{"formula": "BaRh2Cu", "sg": "R-3m", "xc": "r2SCAN meta-GGA", "ωp [eV]": 2.73, "rms Fermi velocity ⟨v_F²⟩^(1/2) [×10⁵ m/s]": 2.72, "bulk resistivity × electron mean free path [×10⁻¹⁶ Ω m²]": 19.0, "lowest plasma frequency ωp [eV]": 0.71, "ħω_p (max) [eV]": 3.31, "best-axis ρλ [×10⁻¹⁶ Ω m²]": 12.9}
{"formula": "AgBr2", "sg": "C2/m", "xc": "r²SCAN+rVV10", "Ag 4d projected DOS at the Fermi level (states/eV per Ag atom)": 0.53, "Br 4p projected DOS at the Fermi level (states/eV per Br atom)": 0.73}
{"formula": "Sc5Rh4In", "sg": "P4/mmm, tetragonal", "xc": "r2SCAN meta-GGA", "atomic volume [Å^3/atom]": 17.7}
{"formula": "La3Pd7Cu2", "sg": "R-3m, rhombohedral", "xc": "r2SCAN meta-GGA", "closest Pd–Cu contact distance [Å]": 2.59, "shortest Pd–Pd distance [Å]": 2.72, "closest La–Pd contact distance [Å]": 3.13, "closest La–Cu contact distance [Å]": 3.15}